First-principles data

crystal & space group & functional & elastic modulus C$_{33}$ [GPa] & elastic modulus C$_{44}$ [GPa] & Poisson's ratio ν$_H$ in the Hill approximation & speed of sound (longitudinal, polycrystalline) [km s⁻¹] & polycrystalline shear wave velocity [km s⁻¹] & Debye temperature from elastic constants [K] \\
\hline
MgCdSe2 & P-4m2 & LDA & 63.05 & 21.30 & 0.373 & 4.027 & 1.812 & 203.6 \\